Calculated properties

Q: What does r2SCAN+rVV10 give for In<sub>2</sub>P<sub>6</sub>Sr<sub>5</sub>(010) (Pbam) (terminated by a half-occupied layer of Sr over Sr and P, from the bulk band edges)?
A: The electron affinity χ is 1.95 eV.

Task: estimate the DFT-HSE06 result for Al<sub>2</sub>BaTe<sub>4</sub>(100) (P4/nbm) (terminated by 2 Te over BaAl<sub>2</sub>, from the bulk band edges).
Answer: electron affinity χ 3.66 eV